DFT results

* MgRh₂In intermetallic (P4/mmm): vdW-DF-cx electronic density of states near the Fermi level (within about 0.2 eV) 0.363 states/eV per atom, average electron speed at the Fermi level 6.231 10⁵ m/s
* lithium tantalum oxide (Li₇TaO₆) (R3): hybrid DFT (HSE06) theoretical VBM–CBM gap 6.09 eV
* cesium sodium cadmium sulfide (CsNaCdS₂) (P3m1): DFT-PBEsol (remark: doubtful) total (electronic + ionic) dielectric constant 9.9
* PSeCl (P3m1), on the lattice of AsSeCl: HSE03 theoretical VBM–CBM gap 1.21 eV
* Ga₇P₂Sb₅ (R3m): DFT (r2SCAN) ΔHf -0.25 eV/atom
* Ga₄B₂N₄AsP (Cm): DFT-PBEsol (remark: doubtful) total (electronic + ionic) dielectric constant 12.4
* lead cadmium selenide (Pb₃CdSe₄) (C2/m), biaxial ε∥ = -1.5%, (010) plane: DFT-PBEsol lowest zone-center optical phonon frequency (negative if imaginary) 47.95 cm-1
* LiSrCuCl₃F₃ (P1): HISS (remark: not the ground state; doubtful: this method may have relaxed the cell to another structure than the given one) theoretical VBM–CBM gap 1.94 eV
* Mn₂GeS₄ (I-42m): PBEsol+U theoretical VBM–CBM gap 1.80 eV
* AgCoP (F-43m): DFT-PBEsol lowest zone-center optical phonon frequency (negative if imaginary) 183.7 cm-1
* KLi6BiO6 (R-3m): DFT-PBEsol (remark: without LO-TO splitting) highest-frequency Γ mode without LO–TO splitting 577 cm-1
* L12 Ni₃Pd: WC (remark: doubtful) average electron speed at the Fermi level 2.356 10⁵ m/s